Formula  Space group  System  Method  Remark  net spin moment [μB/atom]
FeNiP  P4/nmm  -  HSE06  doubtful  0.47
Nb3Fe2Pd  P4/mmm  -  PBEsol  -  0.06
CuAuMnGeSe4  I-4  -  r2SCAN  -  0.62
Ba2RuTlO6  Fm-3m  -  LDA  not the ground state  0.29
Mg3Er  Fm-3m  -  PBEsol  -  0.62
MnPd2Pb  Fm-3m  at the lattice parameters of MnPd2Sn  optB86b-vdW  -  1.03
KFeI4  P-4  -  LDA  -  0.00
kagome-staircase Ni3V2O8  -  -  r2SCAN+rVV10  -  0.46
Pb2MnTeO6  Fm-3m  -  HSE12  not the ground state  0.50
Ta2MnVPt4  Cmmm  -  HSEsol  -  0.52
LaFeF6  Fm-3m  ε_biax = +1.6% in the (110) plane  CAM-B3LYP  -  0.62
ZrCuAl  Imma  -  AM05  doubtful: a missing or small moment may come from starting with too little spin, or none  0.00
Fe4Pt5  I4/mmm  -  LDA  -  1.43
Fe3GaZn2  P6/mmm  at the lattice parameters of Fe3GaSn2  r2SCAN  -  0.00
ScTiCo2  Cmmm  -  r2SCAN+rVV10  doubtful  0.27
ErSF  P4/nmm  -  optB86b-vdW+U+SOC  not the ground state  0.96
BaNi2Ti2O7  I4/mmm  -  PBEsol  not the ground state  0.30
MgLu2IrO6  R-3  -  PBEsol  -  0.08
WRuCoPt  Pmmm  at the lattice parameters of WRuCoNi  r2SCAN+rVV10  -  0.24
VPd3  Pm-3m  ε_biax = +0.8% in the (111) plane  PBEsol  not the ground state; doubtful  0.30
V3Au5  Amm2  -  MS-B86bl  -  0.85
WRu2Ni  P4/mmm  at the lattice parameters of NbRu2Ni  LDA  -  0.00
Mn2BiSe  C2/m  -  HSEsol  -  2.29
MnFe2Pd3  P4/mmm  -  MS1  not the ground state  1.88
SrIrF6  R-3  -  r2SCAN  doubtful: it relaxed to a cell whose proportions differ from the given one's by over 8%  0.12
VWS2Te2  P3m1  at the lattice parameters of NbWS2Te2  vdW-DF-cx+SOC  -  0.12
MnS2  R-3m  +3.6% biaxial strain in the (0001) plane, other dimensions held  N12  -  1.00
GdRbO2  R-3m  -  r2SCAN  -  1.75
MoMn4  I4/m  -  PBEsol  -  0.84
FeCo2Pt6Ni3  C2/m  -  r2SCAN  -  1.06
CuCd2As2O8  P-1  -  PBEsol+U  -  0.08
Fe2CuPt  P4/mmm  -  BEEF-vdW  -  1.54